Zn2CdTeSe2 [Cc, No. 9] was studied in a photovoltaic cell's simulation (drift-diffusion, with HSE06's gap and AMSET on r²SCAN's bands), where its η_cell under lamp irradiation equals 29.1 %, its FF (lamp illumination) equals 78 %, its Jsc/Pin under the lamp equals 438 mA/W and its open-circuit photovoltage under lamp light equals 0.85 V. GaCdLiTe3 [C2221, No. 20] (light: lamp, lifetime: 1, gap: HSE06, bands: semilocal) was studied in a photovoltaic cell's simulation (drift-diffusion, with HSE06's gap and AMSET on r²SCAN's bands), where its η_cell under lamp irradiation equals 26.1 %, its open-circuit photovoltage under lamp light equals 0.94 V, its Jsc/Pin under the lamp equals 348 mA/W and its FF (lamp illumination) equals 79 %. Within a photovoltaic cell's simulation (drift-diffusion, with HSE06's gap and AMSET on r²SCAN's bands), Sn6PbGeS8 [Pm, No. 6] is found to have a η_cell under lamp irradiation of 6.7 %, a FF (lamp illumination) of 59 %, a Jsc/Pin under the lamp of 400 mA/W and an open-circuit photovoltage under lamp light of 0.29 V. Ba4P2S [I-42d, No. 122] (light: lamp, lifetime: 1, gap: HSE06, bands: semilocal) was studied in a photovoltaic cell's simulation (drift-diffusion, with HSE06's gap and AMSET on r²SCAN's bands), where its η_cell under lamp irradiation equals 19.0 %, its open-circuit photovoltage under lamp light equals 0.90 V, its Jsc/Pin under the lamp equals 272 mA/W and its FF (lamp illumination) equals 78 %. Within a photovoltaic cell's simulation (drift-diffusion, with HSE06's gap and AMSET on r²SCAN's bands), ZnCd2MgTe4 [I-4, No. 82] (light: lamp, lifetime: 1, gap: HSE06, bands: semilocal) is found to have a η_cell under lamp irradiation of 28.1 %, an open-circuit photovoltage under lamp light of 0.91 V, a Jsc/Pin under the lamp of 389 mA/W and a FF (lamp illumination) of 79 %. Zn2CdTe3 [Cmc21, No. 36] (light: lamp, lifetime: 1, gap: HSE06, bands: semilocal) was studied in a photovoltaic cell's simulation (drift-diffusion, with HSE06's gap and AMSET on r²SCAN's bands), where its η_cell under lamp irradiation equals 29.2 %, its open-circuit photovoltage under lamp light equals 0.80 V, its Jsc/Pin under the lamp equals 466 mA/W and its FF (lamp illumination) equals 78 %. Within a photovoltaic cell's simulation (drift-diffusion, with HSE06's gap and AMSET on r²SCAN's bands), Ga4AsP3 [P-43m] is found to have a η_cell under lamp irradiation of 14.0 %, a FF (lamp illumination) of 75 %, a Jsc/Pin under the lamp of 216 mA/W and an open-circuit photovoltage under lamp light of 0.86 V. Within a photovoltaic cell's simulation (drift-diffusion from r²SCAN+rVV10 and HSE06, with an input set by hand), Zn3TeSe2 [I-4m2] (light: lamp, lifetime: 1, gap: HSE06, bands: semilocal, shift: -0.15) (remark: with an input set by hand) is found to have a η_cell under lamp irradiation of 30.6 %, an open-circuit photovoltage under lamp light of 0.89 V, a Jsc/Pin under the lamp of 434 mA/W and a FF (lamp illumination) of 79 %.